Calculated properties

YIrRh2C (P4/mmm) by r2SCAN → enthalpy of formation -0.51 eV atom⁻¹
In7P2As3Sb2 (R3m) by PET-OMat-S (machine-learned potential) → enthalpy of formation -0.17 eV atom⁻¹
CaPdAlSi2 (I-4m2) by SevenNet-l3i5 (machine-learned potential) → enthalpy of formation -0.62 eV atom⁻¹
AgCu<sub>3</sub>Al<sub>2</sub> (Cmmm, no. 65) by SevenNet-0 (machine-learned potential) → enthalpy of formation -0.16 eV atom⁻¹
CuGa<sub>3</sub>As<sub>2</sub>Se<sub>2</sub> (P-4m2, no. 115) by LDA → enthalpy of formation -0.39 eV atom⁻¹
NiCu<sub>7</sub> (Fm-3m, no. 225) by HSE06 → enthalpy of formation 0.03 eV atom⁻¹
CaTa<sub>2</sub>O<sub>6</sub> (P4/mmm, no. 123) by SevenNet-l3i5 (machine-learned potential) → enthalpy of formation -2.97 eV atom⁻¹
RuRhP (F-43m, no. 216) by r2SCAN → enthalpy of formation -0.60 eV atom⁻¹
Ti<sub>6</sub>PdAu (Pm-3, no. 200) by optPBE-vdW → enthalpy of formation -0.35 eV atom⁻¹
La<sub>2</sub>AuZn (Pm, no. 6) by r2SCAN+SOC (remark: doubtful: it includes the strain energy of another functional's geometry) → enthalpy of formation -0.60 eV atom⁻¹
In<sub>5</sub>Sb<sub>3</sub>S<sub>3</sub> (Pmm2, no. 25) by PET-OMat-S (machine-learned potential) → enthalpy of formation -0.26 eV atom⁻¹
Ge<sub>2</sub>Sn<sub>2</sub>S<sub>3</sub>Se (R3m, no. 160) by r2SCAN (remark: doubtful: it relaxed to a cell whose proportions differ from the given one's by over 8%) → enthalpy of formation -0.29 eV atom⁻¹
NbRh<sub>2</sub>Al (P4/mmm, no. 123) by r2SCAN+rVV10+SOC → enthalpy of formation -0.83 eV atom⁻¹
PoAlGaO<sub>4</sub> (I-4m2, no. 119) by BLYP (remark: doubtful: it includes the strain energy of another functional's geometry) → enthalpy of formation -1.87 eV atom⁻¹
ZrNiB4 (Cmmm) by WC (remark: doubtful: it includes the strain energy of another functional's geometry) → enthalpy of formation -0.61 eV atom⁻¹
Mg3Zn2 (P-3m1) by PET-MAD-S 1.6 (machine-learned potential) → enthalpy of formation -0.07 eV atom⁻¹
Pb<sub>4</sub>S<sub>3</sub>Te (Cmmm, no. 65) by r2SCAN-L → enthalpy of formation -0.62 eV atom⁻¹
BeCdO<sub>2</sub> (Pmc2<sub>1</sub>, no. 26) by RPA@r2SCAN → enthalpy of formation -2.02 eV atom⁻¹
ScHfN2 (P63/mmc) by HSE06 → enthalpy of formation -1.91 eV atom⁻¹
Pt<sub>8</sub>Ga (I4/mmm, no. 139) by PET-OMat-S (machine-learned potential) → enthalpy of formation -0.19 eV atom⁻¹
La<sub>3</sub>Fe<sub>6</sub>SiGe<sub>2</sub> (C2/m, no. 12) by r2SCAN → enthalpy of formation -0.20 eV atom⁻¹
BaCuGe (P-6m2, no. 187) by r2SCAN+SOC → enthalpy of formation -0.42 eV atom⁻¹
Ti3VC2 (R-3m) by r2SCAN → enthalpy of formation -0.71 eV atom⁻¹
WPtNi (P4/nmm, no. 129) by LDA (remark: doubtful: it includes the strain energy of another functional's geometry) → enthalpy of formation -0.08 eV atom⁻¹
Mg<sub>2</sub>Y<sub>3</sub>Al (P-3m1, no. 164) by r2SCAN → enthalpy of formation -0.26 eV atom⁻¹
Ni6SiSb (P4/mmm) by optB86b-vdW → enthalpy of formation -0.29 eV atom⁻¹
MoCuNi<sub>2</sub> (I4/mmm, no. 139) by LAK → enthalpy of formation 0.20 eV atom⁻¹
SrAg<sub>5</sub> (F-43m, no. 216) by r2SCAN → enthalpy of formation -0.15 eV atom⁻¹
Fr<sub>3</sub>LaF<sub>6</sub> (I4/m, no. 87) by r2SCAN+D3(BJ) (remark: doubtful: it includes the strain energy of another functional's geometry) → enthalpy of formation -3.48 eV atom⁻¹
Co<sub>2</sub>N (Pnnm, no. 58) by PBEsol → enthalpy of formation -0.06 eV atom⁻¹
AlInSe<sub>2</sub> (Cm, no. 8) by PET-OMAD-S (machine-learned potential) → enthalpy of formation -0.61 eV atom⁻¹
Hf<sub>4</sub>MoPd (P4/mmm, no. 123) by vdW-DF3-opt1 (remark: doubtful: it includes the strain energy of another functional's geometry) → enthalpy of formation -0.25 eV atom⁻¹